Formula, Symmetry, Case, Theory, Remark, Result
Ti2CrMnO8, Cm, -, HSE06, -, largest spin moment on one atom 2.643 μB; energy of mixing from Cr3MnO8 and Ti3MnO8 in the Cm structure -3.281 meV/atom
YLuNb2O8, P2, -, HSE06, -, theoretical widest gap near the Fermi level 4.969 eV; theoretical gap between filled and empty levels 4.969 eV
AuCu6Sn5, Pm, "indium on the tin site (site 4 of 5), 1 out of 10", BEEF-vdW, doubtful: it includes the strain energy of another functional's geometry, substitution energy 0.1 eV
Sc3TiN4, Cmmm, -, r²SCAN+D3(BJ), -, density of states within about 0.4 eV of the Fermi level 0.188 states/eV per atom
ordered PtSe1.6Te0.4, P3m1, -, r²SCAN+D3(BJ), -, density of states within about 0.4 eV of the Fermi level 0.290 states/eV per atom
HfTa2Nb2, R-3m, -, r2SCAN, -, energy of formation 0.0 eV/atom
tiemannite (HgSe), -, "cobalt on the mercury site, 12.5% Co-doped", MS-B86bl, -, net spin moment of the cell 2.969 μB; largest spin moment on one atom 2.446 μB
Hf4SiN2, Cmcm, "neutral hafnium self-interstitial, 42 atoms/cell", PBEsol, -, density of states within about 0.4 eV of the Fermi level 0.375 states/eV per atom
V3Cr3Mn2, Pmmm, "neutral vanadium monovacancy (site 3 of 3), pure-element reservoirs, 32-atom supercell", optB86b-vdW, doubtful: it includes the strain energy of another functional's geometry, defect formation energy 3.8 eV
AgAt, F-43m, "(110) surface, 11.7 Å film", HISS, "doubtful: the cells may differ in a second way, such as a distortion that only some of them made, so their differences needn't come from the stated change", theoretical band gap 2.0 eV
La8Al2Ge, C2/m, -, LDA, doubtful: it includes the strain energy of another functional's geometry, energy of formation -0.3 eV/atom
ordered PtSe1.8Te0.2, P1, "bismuth on the platinum site (site 5 of 5), 1 out of 10", r²SCAN-L, -, density of states within about 0.4 eV of the Fermi level 0.226 states/eV per atom
Mo4S2Se3Te3, P1, "neutral selenium monovacancy (site 1 of 3), pure-element reservoirs, 24-atom supercell", rVV10, doubtful: it relaxed to a cell whose proportions differ from the given one's by over 8%, defect formation energy 2.8 eV
PtCu2, I4_1/amd, "(001) surface, 11.1 Å thin film", PBEsol, -, work function 5.4 eV
La4MnOS6, P63mc, "F substituting for O, 1 in 4", PBEsol, not the ground state, substitution energy 0.3 eV
Au3Ag4, Immm, "(010) surface, 10.2 Å thin film", HSE12s, -, work function 4.4 eV
MgHf4InC2, P-6m2, -, r²SCAN+SOC, -, density of states within about 0.4 eV of the Fermi level 0.420 states/eV per atom
Zr6AlAs2, -, "(10-10)-oriented film, ≈13-Å-thick layer, indices in the ordered crystal's lattice basis", LDA, -, density of states within about 0.2 eV of the Fermi level 0.999 states/eV per atom
BaFeN3, P-1, "neutral N vacancy (site 1 of 3), 30-atom cell", optB88-vdW, "doubtful: the average over energy may be far from the value at the Fermi level itself, and can even change the other way", density of states within about 0.4 eV of the Fermi level 0.298 states/eV per atom; spin polarisation near the Fermi level -17.54 %
MgTi4N5, Immm, "(001) surface, 14.9 Å thin film", HSE06, -, theoretical band gap 0.0 eV
LaScNi10, Pmmm, "neutral antisite lanthanum on the nickel sublattice (site 1 of 5), 24 atoms/cell", PBEsol, -, density of states within about 0.4 eV of the Fermi level 1.067 states/eV per atom; spin polarisation near the Fermi level -8.12 %; net spin moment of the cell 1.526 μB; largest spin moment on one atom 0.149 μB
Zr5Ge3, Fmmm, "silicon on the germanium site (9-fold site), 1 out of 12", r²SCAN+SOC, -, density of states within about 0.4 eV of the Fermi level 0.862 states/eV per atom
RbVOBr4, C2, -, HSE06+D3(BJ), -, theoretical gap between filled and empty levels 1.945 eV
MnFe2Ni2, C2/m, -, N12, doubtful, theoretical band gap 0.0 eV
LaPd5Al2, I4/mmm, "(100) surface, 4.2 Å thin film", r2SCAN, -, surface energy 1.4 J/m2
In2S2Se, -, sheet, HISS, -, ionization energy 7.5 eV
TiNi3Si4, Pmc21, "Sb substituting for Si (site 3 of 4), 12.5% Sb", r2SCAN, -, density of states within about 0.4 eV of the Fermi level 0.419 states/eV per atom
CaPd6As4, P-6m2, "neutral palladium monovacancy (11-fold site), pure-element reservoirs, 33-atom supercell", r²SCAN+D3(BJ), doubtful: it includes the strain energy of another functional's geometry, defect formation energy 1.1 eV
Mn2FeSn3, Cmmm, "zinc on the tin site (site 1 of 2), 1 out of 18", LDA, -, density of states within about 0.4 eV of the Fermi level 0.687 states/eV per atom; spin polarisation near the Fermi level -31.80 %; net spin moment of the cell 38.47 μB; largest spin moment on one atom 2.537 μB
ScZrSi, P4/nmm, "(100) surface, 16.0 Å thin film", r2SCAN, -, work function 3.4 eV
MnGaAlO4, Cmcm, "neutral antisite aluminum on the gallium sublattice, 28 atoms/cell", B1WC, not the ground state, theoretical widest gap near the Fermi level 2.290 eV; theoretical gap between filled and empty levels 2.290 eV; net spin moment of the cell 20 μB; largest spin moment on one atom 4.573 μB
Mn2AuC, R-3m, "(11-20) surface, 8.6 Å thin film", PBEsol, -, net moment 1.2 μB/atom